As1 Ga1, (O<sub>As</sub> + N<sub>As</sub>) complex, charge 0, spin 1/2, about Cs symmetry, nucleus: As with 4 Ga at 2.44 to 2.55 Å, 2.55 Å from the atom with the most spin, mean of 2 alike
functional: r2SCAN on HSE06 geometries
remark: this charge is never the stable one
⁷⁵As nuclear quadrupole coupling constant: 28.0 MHz
atomic spin population (Voronoi partitioning): 0.073 electrons